r2SCAN+rVV10 gives the etch step CH3Cl(g) → CH3 (on 3 Ru) + Cl (on 3 Ru) (CH3Cl breaking its C-Cl bond) on clean Ru(0001) (1.01 nm² cell) a Cl-C separation at the saddle point (bond broken in the reaction) of 1.96 Å and a lower limit of the imaginary vibrational frequency at the transition state of 411 cm⁻¹.
r2SCAN+rVV10 predicts that the etch step CH3Cl(g) → CH3 (on 1 Si) + Cl (on 1 Si) (CH3Cl breaking its C-Cl bond) on bare Si(100) with tilted surface dimers in a p(2×2) arrangement (1.18 nm² cell) has a Cl-C separation at the saddle point (bond broken in the reaction) of 2.08 Å and a lower limit of the imaginary vibrational frequency at the transition state of 392 cm⁻¹.
r2SCAN+rVV10 predicts that the etch step CH3Cl(g) → CH3 (on 1 O) + Cl (on 1 Ti) (CH3Cl breaking its C-Cl bond) on clean rutile TiO2(110) surface (1.15 nm² cell) (remark: sensitive to the slab's thickness) has a Cl-C separation at the saddle point (bond broken in the reaction) of 2.36 Å and a lower limit of the imaginary vibrational frequency at the transition state of 592 cm⁻¹.
r2SCAN+rVV10 predicts that the etch step CH3Cl(g) → CH3 (on 1 Ni) + Cl (on 1 Ni) (CH3Cl breaking its C-Cl bond) on clean NiO(100) surface (1.38 nm² cell) (remark: a structure isn't fully relaxed; its electronic state is in doubt; no Hubbard U) has a Cl-C separation at the saddle point (bond broken in the reaction) of 2.94 Å and a lower limit of the imaginary vibrational frequency at the transition state of 159 cm⁻¹.